crystal, space group, system, theory, remark, result
rhombohedral GaAlCaB2O7, R3c, -, DFT (PBEsol), doubtful, hole eff. mass (directional harmonic avg.) 6.309 m_e
SnGeSeTe, R3m, -, r2SCAN meta-GGA, doubtful: the gap is so narrow that the bands may be inverted, hole eff. mass (directional harmonic avg.) 0.077 m_e
monoclinic Bi4S2TeSeCl4, Cm, -, rev-vdW-DF2, -, hole eff. mass (directional harmonic avg.) 1.097 m_e; excess enthalpy over a mechanical mixture of P3m1 Bi2STeCl2 and P3m1 Bi2SSeCl2 1.001 meV/atom
beta-diarsenic tritelluride, R-3m, "atomically thin sheet, 3 layers", MS2, -, hole eff. mass (directional harmonic avg.) 0.262 m_e
triclinic In3Hg2Li3Se3S5, P1, -, DFT (PBEsol), -, hole eff. mass (directional harmonic avg.) 0.429 m_e; G_VRH 14.88 GPa; polycrystalline Young's modulus (Hill) 39.82 GPa; maximum phonon frequency at Γ (simulation cell) 373.5 1/cm; excess enthalpy over a mechanical mixture of P-4 Li3Hg2In3Se8 and P-4 Li3Hg2In3S8 5.490 meV/atom; νH 0.338
Cd2Zn3S2Se3, R3m, -, DFT-LDA, -, hole eff. mass (directional harmonic avg.) 0.229 m_e
monoclinic indium aluminum selenide (InAlSe2), Cc, -, r2SCAN meta-GGA, -, hole eff. mass (directional harmonic avg.) 0.533 m_e
orthorhombic magnesium zinc nickel oxide (MgZn2NiO4), Cmmm, -, r2SCAN meta-GGA, -, hole eff. mass (directional harmonic avg.) 1.082 m_e; G_VRH 95.09 GPa; polycrystalline Young's modulus (Hill) 244.7 GPa; largest on-site spin moment 1.682 μB; excess enthalpy over a mechanical mixture of Cmmm Mg3NiO4 and Cmmm Zn3NiO4 2.022 meV/atom; νH 0.287
ZnCN2, R-3m, -, r2SCAN meta-GGA, doubtful, hole eff. mass (directional harmonic avg.) 0.877 m_e
monoclinic BaSeP2O8, C2/m, -, sX-LDA, doubtful, hole eff. mass (directional harmonic avg.) 2.401 m_e
rhombohedral CdI2 (cadmium diiodide), R-3m, "atomically thin sheet, 2 layers", DFT-LDA, -, hole eff. mass (directional harmonic avg.) 0.591 m_e
orthorhombic AlVO4 (aluminium orthovanadate), Cmcm, -, HSE06 hybrid DFT, -, hole eff. mass (directional harmonic avg.) 1.836 m_e
monoclinic Pt2HfS3Se3, Cm, "atomically thin sheet, 1 layer", rVV10, -, hole eff. mass (directional harmonic avg.) 0.241 m_e
cubic magnesium copper phosphide (MgCuP), F-43m, -, r²SCAN+D4, -, hole eff. mass (directional harmonic avg.) 0.271 m_e
InSbS, C2/m, -, rVV10, -, hole eff. mass (directional harmonic avg.) 0.427 m_e; G_VRH 9.82 GPa; polycrystalline Young's modulus (Hill) 25.22 GPa; νH 0.285
orthorhombic Cs4H3Br, Pmmm, -, DFT-LDA, doubtful, hole eff. mass (directional harmonic avg.) 0.696 m_e
orthorhombic WSSe, Pnma, -, rVV10, -, hole eff. mass (directional harmonic avg.) 0.809 m_e
ScSbO4, P21/c, -, r2SCAN meta-GGA, -, hole eff. mass (directional harmonic avg.) 1.847 m_e; median energy of optical transitions 8.933 eV
monoclinic mercury cadmium telluride (HgCd3Te4), Cm, -, r2SCAN meta-GGA, -, hole eff. mass (directional harmonic avg.) 0.128 m_e
monoclinic aluminum selenide (Al2Se5), C2/m, "atomically thin sheet, 1 layer", rVV10, -, hole eff. mass (directional harmonic avg.) 1.893 m_e
trigonal AlPSiS, P3m1, "atomically thin sheet, 2 layers", r²SCAN+D3(BJ)-ATM, -, hole eff. mass (directional harmonic avg.) 3.473 m_e
orthorhombic Cd6S5Se, C222, -, SG4, -, hole eff. mass (directional harmonic avg.) 0.262 m_e
monoclinic cadmium zinc telluride (Cd4ZnTe5), Cm, -, r²SCAN+SOC, -, hole eff. mass (directional harmonic avg.) 0.190 m_e
triclinic tin gold fluoride (SnAu2F8), P-1, "atomically thin sheet, 2 layers", HISS, doubtful, hole eff. mass (directional harmonic avg.) 5.194 m_e